compound	symmetry	theory	calculated E$_{gap}$ [eV]
cesium platinide	Fm$\bar{3}$m	HSE06	2.0
Nb$_{3}$Hg	Pm$\bar{3}$n	HSE06	0.0